1. Co<sub>2</sub>WGe<sub>3</sub> [P-4m2, no. 115], at the lattice parameters of Co<sub>2</sub>WSi<sub>3</sub>: PBEsol C<sub>33</sub> 416.9 GPa, C<sub>44</sub> 61.39 GPa, isotropic Poisson ratio (VRH) 0.354, polycrystalline longitudinal elastic wave velocity v<sub>l</sub> 5.936 km s⁻¹, polycrystalline shear wave velocity 2.818 km s⁻¹, Debye temperature from elastic constants 398.1 K
2. Ti<sub>2</sub>Ir<sub>3</sub>Ru<sub>3</sub> [P-3m1, no. 164]: HSE06 C<sub>33</sub> 505.6 GPa, C<sub>44</sub> 105.8 GPa, isotropic Poisson ratio (VRH) 0.305, polycrystalline longitudinal elastic wave velocity v<sub>l</sub> 5.700 km s⁻¹, polycrystalline shear wave velocity 3.019 km s⁻¹, Debye temperature from elastic constants 416.4 K
3. COSe [R3m, no. 160]: HSE06+D3 C<sub>33</sub> 21.65 GPa, C<sub>44</sub> 1.47 GPa, isotropic Poisson ratio (VRH) 0.258
4. CaLaNi<sub>4</sub>As<sub>4</sub> [P4/mmm, no. 123]: r2SCAN C<sub>33</sub> 107.9 GPa, C<sub>44</sub> 48.60 GPa, isotropic Poisson ratio (VRH) 0.308, polycrystalline longitudinal elastic wave velocity v<sub>l</sub> 4.696 km s⁻¹, polycrystalline shear wave velocity 2.476 km s⁻¹, Debye temperature from elastic constants 321.4 K
5. Ti3NbFe2 [P4/mmm]: PBEsol C<sub>33</sub> 249.9 GPa, C<sub>44</sub> 72.87 GPa, isotropic Poisson ratio (VRH) 0.331, polycrystalline longitudinal elastic wave velocity v<sub>l</sub> 6.293 km s⁻¹, polycrystalline shear wave velocity 3.165 km s⁻¹, Debye temperature from elastic constants 439.0 K
6. PoSbBr [P3m1, no. 156]: vdW-DF-cx C<sub>33</sub> 49.15 GPa, C<sub>44</sub> 24.29 GPa, isotropic Poisson ratio (VRH) 0.282
7. Hf<sub>2</sub>CS MAX phase: PBEsol C<sub>33</sub> 359.1 GPa, C<sub>44</sub> 166.9 GPa, isotropic Poisson ratio (VRH) 0.214, polycrystalline longitudinal elastic wave velocity v<sub>l</sub> 5.726 km s⁻¹, polycrystalline shear wave velocity 3.454 km s⁻¹, Debye temperature from elastic constants 466.8 K
8. Ti<sub>6</sub>N<sub>6</sub>TeS<sub>2</sub> [P-31m, no. 162]: HSE06 C<sub>33</sub> 282.1 GPa, C<sub>44</sub> 96.95 GPa, isotropic Poisson ratio (VRH) 0.293, polycrystalline longitudinal elastic wave velocity v<sub>l</sub> 7.575 km s⁻¹, polycrystalline shear wave velocity 4.098 km s⁻¹, Debye temperature from elastic constants 584.5 K
9. Ta<sub>2</sub>Co<sub>3</sub>Cu [R-3m, no. 166]: PBEsol C<sub>33</sub> 449.4 GPa, C<sub>44</sub> 102.2 GPa, isotropic Poisson ratio (VRH) 0.295, polycrystalline longitudinal elastic wave velocity v<sub>l</sub> 5.605 km s⁻¹, polycrystalline shear wave velocity 3.022 km s⁻¹, Debye temperature from elastic constants 433.5 K
10. NiCo<sub>3</sub>Al<sub>4</sub> [P4/mmm, no. 123]: r2SCAN C<sub>33</sub> 213.4 GPa, C<sub>44</sub> 158.0 GPa, isotropic Poisson ratio (VRH) 0.293, polycrystalline longitudinal elastic wave velocity v<sub>l</sub> 7.096 km s⁻¹, polycrystalline shear wave velocity 3.836 km s⁻¹, Debye temperature from elastic constants 567.0 K
11. Ru<sub>8</sub>Cu [I4/mmm, no. 139]: PBEsol C<sub>33</sub> 493.4 GPa, C<sub>44</sub> 231.7 GPa, isotropic Poisson ratio (VRH) 0.257, polycrystalline longitudinal elastic wave velocity v<sub>l</sub> 6.719 km s⁻¹, polycrystalline shear wave velocity 3.842 km s⁻¹, Debye temperature from elastic constants 537.5 K
12. Li<sub>2</sub>MgCdBi<sub>2</sub> [P-4m2, no. 115]: r2SCAN C<sub>33</sub> 59.26 GPa, C<sub>44</sub> 26.12 GPa, isotropic Poisson ratio (VRH) 0.239, polycrystalline longitudinal elastic wave velocity v<sub>l</sub> 3.329 km s⁻¹, polycrystalline shear wave velocity 1.949 km s⁻¹, Debye temperature from elastic constants 216.0 K
13. delafossite ScCuO2 [R-3m]: PBEsol C<sub>33</sub> 392.1 GPa, C<sub>44</sub> 18.54 GPa, isotropic Poisson ratio (VRH) 0.359, polycrystalline longitudinal elastic wave velocity v<sub>l</sub> 6.731 km s⁻¹, polycrystalline shear wave velocity 3.153 km s⁻¹, Debye temperature from elastic constants 454.1 K
14. Cs<sub>4</sub>RbAuO<sub>2</sub>S [P4/mmm, no. 123]: PBEsol C<sub>33</sub> 58.89 GPa, C<sub>44</sub> 5.06 GPa, isotropic Poisson ratio (VRH) 0.334, polycrystalline longitudinal elastic wave velocity v<sub>l</sub> 2.705 km s⁻¹, polycrystalline shear wave velocity 1.351 km s⁻¹, Debye temperature from elastic constants 138.4 K
15. YPo [P6<sub>3</sub>/mmc, no. 194]: PBEsol C<sub>33</sub> 94.06 GPa, C<sub>44</sub> 33.68 GPa, isotropic Poisson ratio (VRH) 0.312, polycrystalline longitudinal elastic wave velocity v<sub>l</sub> 3.366 km s⁻¹, polycrystalline shear wave velocity 1.761 km s⁻¹, Debye temperature from elastic constants 187.4 K
16. Ta<sub>3</sub>Hf<sub>4</sub> [I4/mmm, no. 139]: r2SCAN C<sub>33</sub> 159.8 GPa, C<sub>44</sub> 48.33 GPa, isotropic Poisson ratio (VRH) 0.359, polycrystalline longitudinal elastic wave velocity v<sub>l</sub> 3.525 km s⁻¹, polycrystalline shear wave velocity 1.654 km s⁻¹, Debye temperature from elastic constants 202.9 K
17. SnP [R-3m, no. 166]: rev-vdW-DF2 C<sub>33</sub> 49.59 GPa, C<sub>44</sub> 10.99 GPa, isotropic Poisson ratio (VRH) 0.266
18. Mg<sub>2</sub>ZrSnO<sub>6</sub> [R3, no. 146]: PBEsol C<sub>33</sub> 251.5 GPa, C<sub>44</sub> 92.72 GPa, isotropic Poisson ratio (VRH) 0.271, polycrystalline longitudinal elastic wave velocity v<sub>l</sub> 7.351 km s⁻¹, polycrystalline shear wave velocity 4.118 km s⁻¹, Debye temperature from elastic constants 607.5 K
19. LaTlSeTe [P-6m2, no. 187], at the lattice parameters of YTlSeTe: PBEsol C<sub>33</sub> 88.96 GPa, C<sub>44</sub> 33.83 GPa, isotropic Poisson ratio (VRH) 0.317, polycrystalline longitudinal elastic wave velocity v<sub>l</sub> 3.304 km s⁻¹, polycrystalline shear wave velocity 1.710 km s⁻¹, Debye temperature from elastic constants 182.9 K
20. La<sub>4</sub>Ni<sub>6</sub>Pt<sub>2</sub>SiGe<sub>7</sub> [I-42m, no. 121]: PBEsol C<sub>33</sub> 193.2 GPa, C<sub>44</sub> 74.96 GPa, isotropic Poisson ratio (VRH) 0.330
21. LaIr2GaSi [I4mm]: PBEsol C<sub>33</sub> 216.4 GPa, C<sub>44</sub> 89.16 GPa, isotropic Poisson ratio (VRH) 0.257, polycrystalline longitudinal elastic wave velocity v<sub>l</sub> 4.784 km s⁻¹, polycrystalline shear wave velocity 2.735 km s⁻¹, Debye temperature from elastic constants 346.4 K
22. cinnabar (HgS) [P3<sub>2</sub>21, no. 154]: r2SCAN+D3(BJ) C<sub>33</sub> 49.45 GPa, C<sub>44</sub> 18.71 GPa, isotropic Poisson ratio (VRH) 0.249; vs experiment: C33 = 48.6 GPa (α, 300 K), C44 = 21.4 GPa (α (cinnabar), single crystal, constant electric field)
23. BaMgPH [P4/nmm, no. 129], at the lattice parameters of BaMgAsH: PBEsol C<sub>33</sub> 39.35 GPa, C<sub>44</sub> 24.86 GPa, isotropic Poisson ratio (VRH) 0.212, polycrystalline longitudinal elastic wave velocity v<sub>l</sub> 4.300 km s⁻¹, polycrystalline shear wave velocity 2.598 km s⁻¹, Debye temperature from elastic constants 304.1 K
24. ZrS<sub>2</sub> [R-3m, no. 166]: r2SCAN+D3(BJ) C<sub>33</sub> 34.98 GPa, C<sub>44</sub> 4.39 GPa, isotropic Poisson ratio (VRH) 0.274